1. CSi$_5$ (No. 187): PBEsol N(E) within ~0.4 eV of E$_F$ 0.153 states/eV per atom
2. SnSi$_4$CGe$_4$ (No. 8), neutral Si monovacancy (site 3 of 4), supercell of 30 atoms: PBEsol N(E) within ~0.4 eV of E$_F$ 0.154 states/eV per atom
3. B2 RuTi (No. 221), neutral Ti monovacancy, supercell of 32 atoms: PBE N(E) within ~0.4 eV of E$_F$ 0.381 states/eV per atom
4. Sc2CuS3Se (P-6m2), As substituting for Se, 1 in 4: PBE+D3(BJ) N(E) within ~0.4 eV of E$_F$ 0.398 states/eV per atom, spin polarization around the Fermi energy -30.41 %, total spin magnetic moment of the cell 2.28 Bohr magnetons, maximum spin magnetic moment on a single atom 0.227 Bohr magnetons
5. TaSeS, sheet: PBE (remark: doubtful) N(E) within ~0.4 eV of E$_F$ 0.623 states/eV per atom
6. PtVS$_4$ (No. 164), Sb substitutional on Pt, on 1 of 4 sublattice sites: r2SCAN+rVV10 N(E) within ~0.4 eV of E$_F$ 0.453 states/eV per atom, spin polarization around the Fermi energy 80.74 %, total spin magnetic moment of the cell 4.998 Bohr magnetons, maximum spin magnetic moment on a single atom 1.437 Bohr magnetons
7. Cs2TaCl6 (Fm-3m): TPSS (remark: doubtful: the average over energy may be far from the value at the Fermi level itself, and can even change the other way) N(E) within ~0.4 eV of E$_F$ 0.556 states/eV per atom
8. Ti3Mo5N8 (Pmm2), H substituting for N (site 4 of 4), 12.5% H: PBEsol N(E) within ~0.4 eV of E$_F$ 0.407 states/eV per atom
9. delta-MoN (No. 186): PBEsol N(E) within ~0.4 eV of E$_F$ 0.403 states/eV per atom
10. SnWS$_2$Se$_2$ (No. 156), vanadium substitutional on W, on 1 of 4 sublattice sites: PBE+D3(BJ) N(E) within ~0.4 eV of E$_F$ 0.279 states/eV per atom
11. Ag$_2$Mg$_3$Li$_3$ (No. 38), Cd substitutional on Li (site 1 of 2), on 1 of 12 sublattice sites: PBEsol N(E) within ~0.4 eV of E$_F$ 0.355 states/eV per atom
12. NbSSe (No. 6): r2SCAN (remark: doubtful) N(E) within ~0.4 eV of E$_F$ 0.585 states/eV per atom
13. Si2CGe (P63mc), Ga substituting for Si (3-fold site), 6.25% Ga: PBEsol N(E) within ~0.4 eV of E$_F$ 0.176 states/eV per atom
14. IrCo2NiAl4 (Pmmm): WC N(E) within ~0.4 eV of E$_F$ 0.451 states/eV per atom, spin polarization around the Fermi energy 7.33 %, maximum spin magnetic moment on a single atom 0.292 Bohr magnetons
15. Ga$_3$Pt$_2$ (No. 164), Sn substitutional on Ga (11-fold site), 11.1% Sn doping: PBEsol N(E) within ~0.4 eV of E$_F$ 0.213 states/eV per atom
16. CsCl-type HgLi (No. 221), neutral H interstitial, supercell of 32 atoms: RPBE N(E) within ~0.4 eV of E$_F$ 0.304 states/eV per atom
17. ZnCuSTe (No. 160): r2SCAN N(E) within ~0.4 eV of E$_F$ 0.374 states/eV per atom
18. hR3-CaSi$_2$, (0001) biaxial strain, ε$_∥$ = -1.2%: LDA (remark: doubtful) N(E) within ~0.4 eV of E$_F$ 0.216 states/eV per atom
19. BiIn$_2$Pd$_2$ (No. 156): PW91 N(E) within ~0.4 eV of E$_F$ 0.428 states/eV per atom
20. moncheite (PtTe$_2$), Sb substitutional on Te, 16.7% Sb doping: LDA (VWN) N(E) within ~0.4 eV of E$_F$ 0.312 states/eV per atom
21. Mo$_3$B (No. 63): optB88-vdW N(E) within ~0.4 eV of E$_F$ 0.668 states/eV per atom
22. nickeline (NiAs), (11$\bar{2}$0)-oriented surface, film thickness 7.2 Å: PBEsol N(E) within ~0.4 eV of E$_F$ 0.595 states/eV per atom
23. C$_4$AsP$_3$Te$_2$, 2D sheet: PBEsol N(E) within ~0.4 eV of E$_F$ 0.226 states/eV per atom, alloy formation energy referenced to the corresponding C$_2$As$_2$Te and C$_2$P$_2$Te sheets -0.013 meV per atom
24. Sn$_3$Au$_3$PdIn (No. 6), Sb substitutional on Sn (next to 3 Au, 2 Pd and 2 Sn), 16.7% Sb doping: r2SCAN N(E) within ~0.4 eV of E$_F$ 0.355 states/eV per atom